Calculated properties

When C(N) (6-fold site) in magnesium boronitride [P4/mmm] (1 in 24) is calculated with HSE06 hybrid DFT, the calculated widest gap in the density of states around E_F is 0.646 eV, the calculated HOMO-LUMO energy gap ΔE_HL is 0.000 eV, the total magnetic moment per cell is 1 μ_B and the maximum atom-resolved spin moment is 0.291 μ_B. We ran HSE06 hybrid DFT on NaLa2TlTe4 [P2/m] and found that its calculated widest gap in the density of states around E_F is 1.556 eV and its calculated HOMO-LUMO energy gap ΔE_HL is 1.556 eV. We ran HSE06 hybrid DFT on F(O) in Ba2CdPoO6 [Fm-3m] (1 in 24) and found that its calculated widest gap in the density of states around E_F is 1.400 eV and its calculated HOMO-LUMO energy gap ΔE_HL is 0.000 eV. When Rb(Cs) (14-fold site) in Cs5CuAs2 [R-3m] (1 in 20) is calculated with HSE06 hybrid DFT (remark: doubtful), the calculated widest gap in the density of states around E_F is 1.272 eV and the calculated HOMO-LUMO energy gap ΔE_HL is 1.272 eV. We ran GW (G₀W₀@r2SCAN) on Cu(Zn) (site 1 of 2) in Mg2CdZn2O5 [Imm2] (1 in 10) and found that its calculated widest gap in the density of states around E_F is 1.608 eV and its calculated HOMO-LUMO energy gap ΔE_HL is 1.608 eV. We ran DFT-LDA on Cd(Tl) in Tl2ZrF6 [P-3m1] (1 in 6) and found that its calculated widest gap in the density of states around E_F is 2.617 eV and its calculated HOMO-LUMO energy gap ΔE_HL is 0.506 eV. We ran r2SCAN+rVV10 on v(F)[0] (site 3 of 3) in KFeAgF6 [C2] (27-atom cell) (remark: doubtful: the cells may be in different spin or electronic states, so their differences needn't come from the stated change) and found that its calculated widest gap in the density of states around E_F is 1.373 eV and its calculated HOMO-LUMO energy gap ΔE_HL is 0.108 eV. We ran r2SCAN+rVV10 on Sn7Si5 [Pm] and found that its calculated widest gap in the density of states around E_F is 0.251 eV and its calculated HOMO-LUMO energy gap ΔE_HL is 0.251 eV.